{"compound": "Zr3S2Se4", "space_group": "C2/m", "method": "SevenNet-0+D3(BJ) (machine-learned potential)", "remark": "without LO-TO splitting", "ω_max(Γ) [cm-1]": 303}
{"compound": "Ti₂V₄W₃ intermetallic", "space_group": "P-3m1", "method": "MACE-MPA-0 (machine-learned potential)", "remark": "without LO-TO splitting", "ω_max(Γ) [cm-1]": 260}
{"compound": "NiGe₂ (nickel germanide)", "space_group": "Fm-3m", "method": "PBEsol", "remark": "without LO-TO splitting", "ω_max(Γ) [cm-1]": 210}
{"compound": "Ba₄IrCuZn₂ intermetallic", "space_group": "P-6m2", "method": "PET-OMat-S (machine-learned potential)", "remark": "without LO-TO splitting", "ω_max(Γ) [cm-1]": 172}
{"compound": "ScIn₂N₃ (scandium indium nitride)", "space_group": "P3m1", "method": "PET-MAD-S 1.6 (machine-learned potential)", "remark": "without LO-TO splitting", "ω_max(Γ) [cm-1]": 611}
{"compound": "ZrTa3Ga2", "space_group": "Fmm2", "method": "PBEsol", "remark": "without LO-TO splitting", "ω_max(Γ) [cm-1]": 299}
{"compound": "SrIn2I4", "space_group": "C2/m", "method": "PBEsol", "remark": "without LO-TO splitting", "ω_max(Γ) [cm-1]": 132}
{"compound": "Hf₂CBi", "space_group": "P6₃/mmc", "method": "PBEsol", "remark": "without LO-TO splitting", "ω_max(Γ) [cm-1]": 581}
{"compound": "NbNiGe", "space_group": "I4/mmm", "method": "PET-OMat-S (machine-learned potential)", "remark": "without LO-TO splitting", "ω_max(Γ) [cm-1]": 292}
{"compound": "VPd3", "space_group": "Pm-3m", "method": "MEAM (force field)", "remark": "without LO-TO splitting", "ω_max(Γ) [cm-1]": 256}
{"compound": "Ag₃Cu intermetallic", "space_group": "P4/nmm", "method": "PET-OMAD-S (machine-learned potential)", "remark": "without LO-TO splitting", "ω_max(Γ) [cm-1]": 218}
{"compound": "CoPt2Ge4", "space_group": "C2/m", "method": "PBEsol", "remark": "without LO-TO splitting", "ω_max(Γ) [cm-1]": 264}
{"compound": "CsHg₂InSe₄ (cesium mercury indium selenide)", "space_group": "I222", "method": "PBEsol", "remark": "without LO-TO splitting", "ω_max(Γ) [cm-1]": 240}
{"compound": "Sc₂PdSi₂ (scandium palladium silicide)", "space_group": "P4/mbm", "method": "PBEsol", "remark": "without LO-TO splitting", "ω_max(Γ) [cm-1]": 415}
{"compound": "CrMnRuAs", "space_group": "F-43m", "method": "PET-OMat-S (machine-learned potential)", "remark": "without LO-TO splitting", "ω_max(Γ) [cm-1]": 238}
{"compound": "Co3PdNi2", "space_group": "P4/mmm", "method": "EAM (force field)", "remark": "without LO-TO splitting", "ω_max(Γ) [cm-1]": 303}
{"compound": "FeCo₅Ni₂ intermetallic", "space_group": "I4/mmm", "method": "PBEsol", "remark": "without LO-TO splitting", "ω_max(Γ) [cm-1]": 286}
{"compound": "YPdAs₂ (yttrium palladium arsenide)", "space_group": "P4/nmm", "method": "MACE-MPA-0 (machine-learned potential)", "remark": "without LO-TO splitting", "ω_max(Γ) [cm-1]": 175}
{"compound": "Cu3Al4", "space_group": "R3m", "method": "PET-OMat-S (machine-learned potential)", "remark": "without LO-TO splitting", "ω_max(Γ) [cm-1]": 331}
{"compound": "CoMnS₃ (cobalt manganese sulfide)", "space_group": "P2₁/m", "method": "PBEsol", "remark": "without LO-TO splitting", "ω_max(Γ) [cm-1]": 395}
{"compound": "ordered LaIn₀.₂₅Ga₀.₇₅", "space_group": "R-3m", "method": "PBEsol", "remark": "without LO-TO splitting", "ω_max(Γ) [cm-1]": 149}
{"compound": "YWN₃ (yttrium tungsten nitride)", "space_group": "C2/m", "method": "SevenNet-0 (machine-learned potential)", "remark": "doubtful: it relaxed to a cell whose proportions differ from the given one's by over 8%; without LO-TO splitting", "ω_max(Γ) [cm-1]": 786}
{"compound": "Ti₄TaRu intermetallic", "space_group": "C2/m", "method": "MACE-MPA-0 (machine-learned potential)", "remark": "without LO-TO splitting", "ω_max(Γ) [cm-1]": 229}
{"compound": "InGa4P5", "space_group": "I-4m2", "method": "PBEsol", "remark": "without LO-TO splitting", "ω_max(Γ) [cm-1]": 374}